DFT-HSE06 predicts that Pt incorporated on the Ga sublattice in wurtzite gallium nitride (charge 0, spin 3/2, about C3v symmetry, nucleus: Ga with 4 N at 1.94 to 1.95 Å, 3.22 Å from the atom with the most spin, mean of 3 alike) (remark: the isotropic part lacks core polarization) has a principal value of A(⁶⁹Ga) closest to zero of -1.68 MHz, a ⁶⁹Ga principal hyperfine coupling constant (second largest in magnitude) of -3.50 MHz and a ⁶⁹Ga A-tensor eigenvalue of largest magnitude of -4.55 MHz.